Crystal, Method, Nearest-neighbour C_ads–Al_surf distance [Å], "r_max(C–C), adsorbate-internal bonds [Å]"
cyclo[CH2CH2CHCHCHCHCHCH] adsorbed on Al/Cu-terminated η2-CuAl(001) (axes b < c < a), rev-vdW-DF2, 2.04, 1.54